Calculated properties

Q: What does HSE06 hybrid DFT give for In4GeSb2Se (space group I-42m) (remark: doubtful: the gap is so narrow that the bands may be inverted)?
A: The electron band mass is 0.02 m₀.

Q: What does r2SCAN+D3(BJ)-ATM give for LiLa2AgO2Se2 (space group P-4m2)?
A: The electron band mass is 0.34 m₀.

Q: What does BLYP+D3 give for KBa2PO (space group P4/mmm)?
A: The electron band mass is 0.22 m₀.

Task: estimate the r2SCAN+D3(BJ) result for Sr4BaN2O2 (space group C2/m).
Answer: electron band mass 0.36 m₀

Task: estimate the HSE03+SOC result for LiAg2SO4F (space group P-42m).
Answer: electron band mass 0.51 m₀

Task: estimate the r2SCAN meta-GGA result for CdLiRbO2 (space group P3m1).
Answer: electron band mass 0.31 m₀

Task: estimate the r2SCAN meta-GGA result for Al2GaP2As (space group I-4m2) (remark: doubtful).
Answer: electron band mass 0.34 m₀

Task: estimate the GGA-PBEsol result for Hf2BiNaO6 (space group Imm2).
Answer: electron band mass 0.62 m₀

Q: What does r2SCAN meta-GGA give for Zn3CdMg2S6 (space group P3m1)?
A: The electron band mass is 0.22 m₀.

Task: estimate the GGA-PBEsol result for GaNbO4 (space group F-43m) (remark: doubtful).
Answer: electron band mass 0.89 m₀

Q: What does HSE06 hybrid DFT give for ZnPbSeTe (space group Cc) (remark: doubtful: this method may have relaxed the cell to another structure than the given one)?
A: The electron band mass is 0.30 m₀.

Q: What does optB88-vdW give for Pb4GeTe5 (space group I4/mmm)?
A: The electron band mass is 0.16 m₀.